Simulation summary

Compound & System & Theory & Remark & ²⁷Al Fermi contact coupling A_iso [MHz] & Axial part b of the aluminum-27 hyperfine interaction (A∥ = A_iso + 2b) [MHz] \\
\hline
corundum (aluminum(III) oxide) & Ca atom occupying an Al lattice site (CaAl), charge +2, spin 3/2, about C3 symmetry, nucleus: Al with 6 O at 1.85 to 1.97 Å, 1.88 Å from the atom with the most spin, mean of 3 alike & HSE & the ground state is unsure; the isotropic part lacks core polarization & -3.77 & 0.27 \\
w-aluminium nitride & B atom occupying an Al lattice site complexed with a Si atom occupying an Al lattice site (BAl–SiAl), charge 0, spin 1/2, about C1 symmetry, nucleus: Al with 4 N at 1.88 to 1.93 Å, 2.48 Å from the atom with the most spin & HSE & the isotropic part lacks core polarization & -11.1 & 5.70 \\